Calculated properties

With HSE06-D3//r2SCAN+rVV10, we obtain for HfCp2Cl2 adsorbed on hydroxylated anatase TiO2(001), with 4.7 terminal OH per nm² (non-dissociative adsorption, θ = 0.78 nm⁻²) (remark: not checked against measurements; the real surface's reconstruction is left out) an E_ads (negative for stable adsorption) of -1.21 eV.

Calculations on HfCp(NMe2)3 adsorbed on α-cristobalite SiO2(101) with 4.9 single silanols per nm² (non-dissociative adsorption, θ = 0.61 nm⁻²) with r2SCAN+rVV10 (remark: this method missed its lab check) yield an E_ads (negative for stable adsorption) of -1.15 eV.

Calculations on Mo(C6H6)2(ads) on H-precovered Mo(110) with an H areal density of 11.4 × 10^14 cm⁻² (in-plane cell area 1.75 nm²) with r2SCAN+rVV10//rev-vdW-DF2 (remark: the same calculation in rev-vdW-DF2 missed its lab check on clean surfaces) yield an adsorption energy (negative values indicate binding) of -1.92 eV and an adsorption energy difference from the bare surface (positive if weaker) of 0.36 eV.

Calculations on AlCl3 on Si0.5Ge0.5(100)-(2×1):Cl, one Cl on every dimer atom (non-dissociative adsorption, θ = 0.82 nm⁻²) with rev-vdW-DF2//r2SCAN+rVV10 (remark: not checked against measurements; one random arrangement of the alloy; counts from the monomer, though the vapour can be largely dimers) yield an E_ads (negative for stable adsorption) of -0.55 eV.